According to transition-state theory on r2SCAN+rVV10 (no better than guessing on published processes), the initial uptake of MoCl5 after the inhibitor N,N-dimethylaniline (100 Pa; a full layer wherever it stays) on clean Mo(110) vs. a-Si3N4 bearing 4.3 NH2/nm² and 4.3 NH/nm² (10 Pa precursor partial pressure) (remark: this method missed its lab check on sticking probabilities; first steps on ideal surfaces, not a film's selectivity; one patch of a glass that a learned potential made; the slab has a lower form; this approach missed its lab check on selectivity; uptake on Mo(110) may be too high; uptake on Si3N4 may be too high) has a log10 of the uptake rate ratio of Mo(110) to Si3N4 at 250 °C of 0.0, a log10 of the uptake rate ratio of Mo(110) to Si3N4 at 400 °C of 0.1 and a log10 of the uptake rate ratio of Mo(110) to Si3N4 at 550 °C of 0.5.